DFT results

Formula  Symmetry  Method  Magnetization M [μ_B/atom]
Th3Cs2Te6  C2/m  r2SCAN+rVV10  0.00